1. Hg4SSeTe2 (R3m, rhombohedral): Stillinger-Weber (force field) second-order elastic constant C44 15.23 GPa, VRH Poisson's ratio 0.350, longitudinal sound speed in the polycrystalline material 2.945 km s⁻¹, transverse elastic wave velocity in the polycrystal 1.415 km s⁻¹, Debye temperature derived from elastic moduli 152.6 K
2. YAgSSe (P21): rMS-RPBEl E_f -1.26 eV/atom
3. PbHg5S2Te4 (P3m1, trigonal): GGA-PBEsol E_f -0.11 eV/atom
4. ZrMoSe4 (P-6m2, hexagonal): GFN1-xTB (tight binding) (remark: doubtful: it relaxed to a cell whose proportions differ from the given one's by over 8%) second-order elastic constant C33 67.06 GPa, second-order elastic constant C44 4.03 GPa, VRH Poisson's ratio 0.344